LaFeSi (P4/nmm), (001) surface, no spin / GGA-PBE / surface formation energy: 0.4 J m⁻²
half-Heusler yttrium palladium bismuthide, (210)-oriented surface / r2SCAN+rVV10 / surface formation energy: 1.4 J m⁻²
VZrSb (P4/nmm, no. 129), (111)-oriented surface / r2SCAN+rVV10 / surface formation energy: 1.5 J m⁻²
HfNF (R3̄m, no. 166), (0001)-oriented surface / r2SCAN+rVV10 / surface formation energy: 0.7 J m⁻²
BaCaSb (I4/mmm), (001) surface / GGA-PBE / surface formation energy: 0.3 J m⁻²
Al₂SrH₂ (P3̄m1, no. 164), (011̄1)-oriented surface / r2SCAN+rVV10 / surface formation energy: 1.0 J m⁻²
RhBiTe (P2₁3, no. 198), (110)-oriented surface / r2SCAN+rVV10 / surface formation energy: 1.2 J m⁻²
PaO₂F (P3̄m1, no. 164), (101̄0)-oriented surface / GGA-PBE / surface formation energy: 0.5 J m⁻²
Th₂KN₃ (P3̄m1, no. 164), (0001)-oriented surface / r2SCAN+rVV10 / surface formation energy: 0.8 J m⁻²
Cu₃Lu₂LaSi₃ (P6̄m2, no. 187), (0001)-oriented surface, same orientation, cut at a different position / r2SCAN meta-GGA / surface formation energy: 1.6 J m⁻²
Rb2Pt3Tl5 (P6/mmm), (0001) surface / r2SCAN meta-GGA / surface formation energy: 0.0 J m⁻²
Cs2SnF4 (I4mm), (101) surface / r2SCAN+rVV10 (remark: perhaps lowered by a distortion) / surface formation energy: 0.2 J m⁻²